CsHgInCl6 (P312, #149) was studied in HSE06, where its elastic stiffness c33 equals 19.97 GPa, its elastic stiffness c44 equals 5.28 GPa, its Hill-averaged Poisson ratio equals 0.387, its polycrystalline longitudinal sound velocity equals 2.657 km/s, its transverse acoustic velocity v_T in polycrystalline form equals 1.140 km/s and its Θ_D (elastic) equals 117.4 K.
Within r2SCAN, KLiZnTe2 (I-4m2) is found to have an elastic stiffness c33 of 41.08 GPa, an elastic stiffness c44 of 6.05 GPa, a Hill-averaged Poisson ratio of 0.296, a polycrystalline longitudinal sound velocity of 2.999 km/s, a transverse acoustic velocity v_T in polycrystalline form of 1.616 km/s and a Θ_D (elastic) of 175.7 K.
W3TiC2Ge2 (P3m1, #156) was studied in r2SCAN, where its elastic stiffness c33 equals 322.4 GPa, its elastic stiffness c44 equals 153.9 GPa, its Hill-averaged Poisson ratio equals 0.311, its polycrystalline longitudinal sound velocity equals 5.413 km/s, its transverse acoustic velocity v_T in polycrystalline form equals 2.835 km/s and its Θ_D (elastic) equals 398.8 K.
Within PBEsol, Cu2AlInO4 (R-3m, #166) (fixed Cu2InGaO4 cell) is found to have an elastic stiffness c33 of 393.6 GPa, an elastic stiffness c44 of 29.17 GPa, a Hill-averaged Poisson ratio of 0.337, a polycrystalline longitudinal sound velocity of 5.815 km/s, a transverse acoustic velocity v_T in polycrystalline form of 2.881 km/s and a Θ_D (elastic) of 417.6 K.